the gas-phase silylation IrCl(CO)3 + SiH2Cl2 → Ir(SiHCl2)(CO)3 + HCl / ωB97X-D3(BJ) / Ir-Cl distance (reacting bond in the first reactant): 2.33 Å / Ir-Cl Mayer bond order (reacting bond in the first reactant): 0.75 / Hirshfeld charge on the Ir in the first reactant: 0.00 e / H-Si distance (reacting bond in the second reactant): 1.47 Å / H-Si Mayer bond order (reacting bond in the second reactant): 0.94